{"formula": "clean Si(001)-2×1, strained by −3.0% in its plane", "case": "reaction SiH2Cl2(g) → SiH2Cl* + Cl* (dissociative adsorption; the two halves go to the two atoms of one dimer) at whichever two nearby dimer atoms give the lowest path (bare Si and bare Si), 2.22 nm² cell", "xc": "transition-state theory on r²SCAN+rVV10", "remark": "this method missed its lab check on barriers", "log10 of the gas-surface reaction rate in s⁻¹ per free site at a reactant gas pressure of 1 Torr and 400 °C": 3.0, "log10 of the gas-surface reaction rate in s⁻¹ per free site at a reactant gas pressure of 1 Torr and 600 °C": 2.6, "log10 of the gas-surface reaction rate in s⁻¹ per free site at a reactant gas pressure of 1 Torr and 800 °C": 2.4, "log10 of the gas-surface reaction rate in s⁻¹ per free site at a reactant gas pressure of 1 Torr and 1000 °C": 2.3, "log10 of the rate constant in s⁻¹ from the adsorbed state at 400 °C": 11.1, "log10 of the rate constant in s⁻¹ from the adsorbed state at 600 °C": 11.3}
{"formula": "H/Ge(100)-(2×1) with H-Ge-Ge-H dimers", "case": "etch step (*Ge)2(*GeH)GeH + H2O(g) → (*Ge)2(*GeH)Ge(OH) + H2(g) (H2O replacing H), 1.28 nm² cell", "xc": "transition-state theory on HSE06-D3(BJ)//r²SCAN+rVV10 with a ωB97M-V cluster correction", "remark": "r2SCAN+rVV10 missed its lab check on barriers", "log₁₀[r(1 Torr, 25 °C)/s⁻¹] for reaction from the gas phase (r per free site)": -27.2, "log₁₀[r(1 Torr, 250 °C)/s⁻¹] for reaction from the gas phase (r per free site)": -14.3, "log₁₀[r(1 Torr, 600 °C)/s⁻¹] for reaction from the gas phase (r per free site)": -7.3, "log10 of the rate constant in s⁻¹ for reaction from the adsorbed state at 25 °C": -21.7, "log10 of the rate constant in s⁻¹ for reaction from the adsorbed state at 250 °C": -7.6}
{"formula": "OH-terminated amorphous SiO2 (4.1 OH nm⁻²)", "case": "etch step (*O)3SiCl + Cl2(g) → (*O)2SiCl2 + *OCl (Cl2 breaking the Si-O back bond), at the Si that starts bonded to O at 1.61, O at 1.63, O at 1.64 and Cl at 2.01 Å, whose 1.64 Å bond breaks, 1.45 nm² cell", "xc": "transition-state theory on HSE06-D3(BJ)//r²SCAN+rVV10", "remark": "r2SCAN+rVV10 missed its lab check on barriers; a lower path may exist; one patch of a glass that a learned potential made; one site of one small amorphous model; the surface is metastable, as it has a lower form", "log₁₀[r(1 Torr, 25 °C)/s⁻¹] for reaction from the gas phase (r per free site)": -43.8, "log₁₀[r(1 Torr, 250 °C)/s⁻¹] for reaction from the gas phase (r per free site)": -23.9, "log₁₀[r(1 Torr, 600 °C)/s⁻¹] for reaction from the gas phase (r per free site)": -13.2, "log10 of the rate constant in s⁻¹ for reaction from the adsorbed state at 25 °C": -41.9, "log10 of the rate constant in s⁻¹ for reaction from the adsorbed state at 250 °C": -18.8, "log10 of the rate constant in s⁻¹ for reaction from the adsorbed state at 600 °C": -6.5}
{"formula": "bare Si(001)-2×1 surface", "case": "reaction C2H2(g) → C2H2* (addition to dangling bonds; one C atom bonds to each site) at neighbouring atoms of two dimers in one row (bare Ge and bare Ge), 2.36 nm² cell", "xc": "transition-state theory on r²SCAN+rVV10", "remark": "this method missed its lab check on barriers; a state with two lone dangling bonds may have a lower, spin-polarized form", "log10 of the gas-surface reaction rate in s⁻¹ per free site at a reactant gas pressure of 1 Torr and 400 °C": 4.8, "log10 of the gas-surface reaction rate in s⁻¹ per free site at a reactant gas pressure of 1 Torr and 600 °C": 4.4, "log10 of the gas-surface reaction rate in s⁻¹ per free site at a reactant gas pressure of 1 Torr and 800 °C": 4.1, "log10 of the gas-surface reaction rate in s⁻¹ per free site at a reactant gas pressure of 1 Torr and 1000 °C": 3.9, "log10 of the rate constant in s⁻¹ from the adsorbed state at 400 °C": 10.4, "log10 of the rate constant in s⁻¹ from the adsorbed state at 600 °C": 10.8}
{"formula": "a-Si3N4 surface at coverages of 4.3 nm⁻² for NH2 and 4.3 nm⁻² for NH", "case": "etch step (*N)2SiF2 + HF(g) → (*N)SiF3 + *NH (HF breaking the Si-N back bond; once the site has reacted with 1 HF), at the Si that starts bonded to F at 1.59, F at 1.61, N at 1.73 and N at 1.75 Å, whose 1.73 Å bond breaks, 1.16 nm² cell", "xc": "transition-state theory on HSE06-D3(BJ)//r²SCAN+rVV10 with a CCSD(T) cluster correction", "remark": "r2SCAN+rVV10 missed its lab check on barriers; its edge-sharing tetrahedra may be unusually reactive; one patch of a glass that a learned potential made; one site of one small amorphous model; the surface is metastable, as it has a lower form", "log₁₀[r(1 Torr, 25 °C)/s⁻¹] for reaction from the gas phase (r per free site)": -15.3, "log₁₀[r(1 Torr, 250 °C)/s⁻¹] for reaction from the gas phase (r per free site)": -7.7, "log₁₀[r(1 Torr, 600 °C)/s⁻¹] for reaction from the gas phase (r per free site)": -3.6, "log10 of the rate constant in s⁻¹ for reaction from the adsorbed state at 25 °C": -10.5, "log10 of the rate constant in s⁻¹ for reaction from the adsorbed state at 250 °C": -0.7, "log10 of the rate constant in s⁻¹ for reaction from the adsorbed state at 600 °C": 4.5}